Formula; Symmetry; System; Theory; Result
TcPdO4; P21/c; -; PBEsol+DMFT; "largest lasting moment of a d shell in the paramagnet 0.580 μB; largest instantaneous moment of a d shell 1.803 μB; mass enhancement of the quasiparticles 1.531"
Ir2FeHf3; No. 123; -2.4% biaxial strain in the (001) plane; PBEsol+DMFT; "largest lasting moment of a d shell in the paramagnet 0.722 μB; largest instantaneous moment of a d shell 1.799 μB; mass enhancement of the quasiparticles 1.470"
Ti3Ru2Ir; I4/mmm; +1.2% biaxial strain in the (001) plane; PBEsol+DMFT; "largest lasting moment of a d shell in the paramagnet 0.132 μB; largest instantaneous moment of a d shell 1.566 μB; mass enhancement of the quasiparticles 1.142"
Ni5Ir; No. 12; +1.6% uniaxial strain along [001], other dimensions held; PBEsol+DMFT; "largest lasting moment of a d shell in the paramagnet 0.273 μB; largest instantaneous moment of a d shell 1.059 μB; mass enhancement of the quasiparticles 1.703"
Nb8Mo; I4/mmm; -; PBEsol+DMFT; "largest lasting moment of a d shell in the paramagnet 0.134 μB; largest instantaneous moment of a d shell 1.752 μB; mass enhancement of the quasiparticles 1.117"
Mn3CrMo4; No. 123; +3% biaxial strain in the (001) plane; PBEsol+DMFT; "largest lasting moment of a d shell in the paramagnet 1.474 μB; largest instantaneous moment of a d shell 2.426 μB; mass enhancement of the quasiparticles 2.512"
Ba2FeF6; I4/mmm; -; PBEsol+DMFT; "largest lasting moment of a d shell in the paramagnet 3.903 μB; largest instantaneous moment of a d shell 3.915 μB"
Ti2NaO4; No. 227; -; PBEsol+DMFT; "largest lasting moment of a d shell in the paramagnet 0.214 μB; largest instantaneous moment of a d shell 1.248 μB; mass enhancement of the quasiparticles 1.446"
IrNbTa; No. 69; -; PBEsol+DMFT; "largest lasting moment of a d shell in the paramagnet 0.109 μB; largest instantaneous moment of a d shell 1.728 μB; mass enhancement of the quasiparticles 1.053"
Co7Ta2; No. 12; on the lattice of Hf2Co7; PBEsol+DMFT; "largest lasting moment of a d shell in the paramagnet 0.578 μB; largest instantaneous moment of a d shell 1.553 μB; mass enhancement of the quasiparticles 1.837"
Ti2ZrCr2CO4; No. 44; on the lattice of Cr2ZrTi2CN4; PBEsol+DMFT; "largest lasting moment of a d shell in the paramagnet 2.748 μB; largest instantaneous moment of a d shell 3.194 μB"
Mn5Fe; No. 123; on the lattice of FeNi5; PBEsol+DMFT; "largest lasting moment of a d shell in the paramagnet 0.703 μB; largest instantaneous moment of a d shell 2.161 μB; mass enhancement of the quasiparticles 1.863"
Co4Mn3Ge; No. 123; -; PBEsol+DMFT; "largest lasting moment of a d shell in the paramagnet 3.432 μB; largest instantaneous moment of a d shell 3.618 μB"
Cu3Ag2Rh; No. 156; -; PBEsol+DMFT; "largest lasting moment of a d shell in the paramagnet 0.237 μB; largest instantaneous moment of a d shell 1.240 μB; mass enhancement of the quasiparticles 1.223"
B2 MnNi; -; +2% uniaxial strain along [001], other dimensions held; PBEsol+DMFT; "largest lasting moment of a d shell in the paramagnet 3.571 μB; largest instantaneous moment of a d shell 3.716 μB"
BaSrMnZn2As2O2; I4mm; +1% biaxial strain in the (001) plane, other dimensions held; PBEsol+DMFT; "largest lasting moment of a d shell in the paramagnet 4.674 μB; largest instantaneous moment of a d shell 4.706 μB"
NiAg2Ir; No. 139; -; PBEsol+DMFT; "largest lasting moment of a d shell in the paramagnet 0.507 μB; largest instantaneous moment of a d shell 1.055 μB; mass enhancement of the quasiparticles 1.721"
Ni3Fe2Mn2; No. 160; at 15 GPa; PBEsol+DMFT; "largest lasting moment of a d shell in the paramagnet 1.072 μB; largest instantaneous moment of a d shell 2.265 μB; mass enhancement of the quasiparticles 1.932"
Cu3NiAl6; Amm2; -; PBEsol+DMFT; "largest lasting moment of a d shell in the paramagnet 0.036 μB; largest instantaneous moment of a d shell 0.943 μB; mass enhancement of the quasiparticles 1.034"
MnZn; P4/mmm; on the lattice of MnAl; PBEsol+DMFT; "largest lasting moment of a d shell in the paramagnet 3.069 μB; largest instantaneous moment of a d shell 3.301 μB"
SnMnLi2Se4; No. 82; -; PBEsol+DMFT; "largest lasting moment of a d shell in the paramagnet 4.792 μB; largest instantaneous moment of a d shell 4.814 μB"
PtTiTaSe6; No. 8; at 0.5 GPa; PBEsol+DMFT; "largest lasting moment of a d shell in the paramagnet 0.259 μB; largest instantaneous moment of a d shell 1.516 μB; mass enhancement of the quasiparticles 1.135"
Fe4Ga4C; No. 139; -; PBEsol+DMFT; "largest lasting moment of a d shell in the paramagnet 1.159 μB; largest instantaneous moment of a d shell 2.006 μB; mass enhancement of the quasiparticles 2.162"
Al2Ir2Fe2MnTi; No. 115; -; PBEsol+DMFT; "largest lasting moment of a d shell in the paramagnet 3.221 μB; largest instantaneous moment of a d shell 3.455 μB"
VCoGe; Pnma; -1% biaxial strain in the (100) plane; PBEsol+DMFT; "largest lasting moment of a d shell in the paramagnet 0.355 μB; largest instantaneous moment of a d shell 1.945 μB; mass enhancement of the quasiparticles 1.433"
TaCo6Ti5; Cmmm; -; PBEsol+DMFT; "largest lasting moment of a d shell in the paramagnet 0.554 μB; largest instantaneous moment of a d shell 1.624 μB; mass enhancement of the quasiparticles 1.758"
Fe2La3N6; No. 139; -; PBEsol+DMFT; "largest lasting moment of a d shell in the paramagnet 2.677 μB; largest instantaneous moment of a d shell 3.007 μB"
Cr2NiS4; No. 227; on the lattice of NiRh2S4; PBEsol+DMFT; "largest lasting moment of a d shell in the paramagnet 2.757 μB; largest instantaneous moment of a d shell 3.089 μB"
Ni3Co3Pd; No. 160; -; PBEsol+DMFT; "largest lasting moment of a d shell in the paramagnet 1.309 μB; largest instantaneous moment of a d shell 1.789 μB; mass enhancement of the quasiparticles 2.754"
BaNi2Sb2; I4/mmm; -; PBEsol+DMFT; "largest lasting moment of a d shell in the paramagnet 0.067 μB; largest instantaneous moment of a d shell 0.939 μB; mass enhancement of the quasiparticles 1.277"
PtCr2WC; No. 123; +0.5% biaxial strain in the (001) plane; PBEsol+DMFT; "largest lasting moment of a d shell in the paramagnet 0.861 μB; largest instantaneous moment of a d shell 2.198 μB; mass enhancement of the quasiparticles 1.728"
MgZrCoIn; F-43m; -; PBEsol+DMFT; "largest lasting moment of a d shell in the paramagnet 0.051 μB; largest instantaneous moment of a d shell 1.338 μB"